[r²SCAN] ordered Rb0.5Li0.5YO2 in R3m: total magnetic moment per atom = 0.00 Bohr magnetons per atom
[r²SCAN] B20 RhSi: total magnetic moment per atom = 0.00 Bohr magnetons per atom
[r²SCAN] Ga1 S3 Y4 in I4/mmm: total magnetic moment per atom = 0.00 Bohr magnetons per atom
[GGA-PBE] Ga1 Rh1 Y1 in Pnma: total magnetic moment per atom = 0.00 Bohr magnetons per atom
[r²SCAN] ScPd in Pm-3m: total magnetic moment per atom = 0.00 Bohr magnetons per atom
[GGA-PBE] L12 LuGa3: total magnetic moment per atom = 0.00 Bohr magnetons per atom
[r²SCAN+rVV10] NaHS in P21/m: total magnetic moment per atom = 0.00 Bohr magnetons per atom
[r²SCAN] Al3 Ru2 in I4/mmm: total magnetic moment per atom = 0.00 Bohr magnetons per atom
[r²SCAN+rVV10] Hg2 In1 Li1 Te4 in I-42m: total magnetic moment per atom = 0.00 Bohr magnetons per atom
[r²SCAN] Ru2 Si2 Y1 in I4/mmm: total magnetic moment per atom = 0.00 Bohr magnetons per atom
[GGA-PBE] As2 Cu1 Zr1 in P4/nmm: total magnetic moment per atom = 0.00 Bohr magnetons per atom
[r²SCAN] CaCu2 in Imma: total magnetic moment per atom = 0.00 Bohr magnetons per atom
[GGA-PBE] Ni1 Th1 in Pnma: total magnetic moment per atom = 0.00 Bohr magnetons per atom
[r²SCAN] As2 Np1 in P4/nmm: total magnetic moment per atom = 0.00 Bohr magnetons per atom
[GGA-PBE] Au2 Ba1 in P6/mmm: total magnetic moment per atom = 0.00 Bohr magnetons per atom
[r²SCAN+rVV10] Ge2 Th1 in P6/mmm: total magnetic moment per atom = 0.00 Bohr magnetons per atom
[r²SCAN] ordered K0.5Li0.5BiO3 in R3: total magnetic moment per atom = 0.00 Bohr magnetons per atom
[r²SCAN] La2RuZnPb in Pmc21: total magnetic moment per atom = 0.00 Bohr magnetons per atom
[r²SCAN] Ge3 S1 Sb2 Ti3 in P4/nmm: total magnetic moment per atom = 0.00 Bohr magnetons per atom
[r²SCAN] Ag2 Cs2 Ge1 S4 in Pccm: total magnetic moment per atom = 0.00 Bohr magnetons per atom
[r²SCAN] Ge1 Li2 Ru1 in F-43m: total magnetic moment per atom = 0.00 Bohr magnetons per atom
[r²SCAN] Be2 Sc1 in P6/mmm: total magnetic moment per atom = 0.00 Bohr magnetons per atom
[GGA-PBE] Ir2 Ra1 in Fd-3m: total magnetic moment per atom = 0.00 Bohr magnetons per atom
[r²SCAN+rVV10] Bi1 Cd1 Cl1 O2 in Cmcm: total magnetic moment per atom = 0.00 Bohr magnetons per atom